crystal & system & method & WF [eV] \\
\hline
SnZrSe$_{4}$ & 2D slab & PBEsol & 5.93 \\